Within PBEsol on HSE06 geometries, the $\mathrm{N_{Si}}$-$\mathrm{C_{Si}}$ complex in Si (elemental silicon) (charge 0, spin 1/2, about C3v symmetry, nucleus: Si with 4 Si at 2.35 to 2.36 Å, 4.03 Å from the atom with the most spin, mean of 3 alike) (remark: sensitive to the k-mesh) is found to have a net spin on the atom (in its Voronoi cell) of 0.005 electrons.